Computed values

rhombohedral AuAlS₂ (R3m)
functional: DFT-HSE06
calculated bandgap: 2.16 eV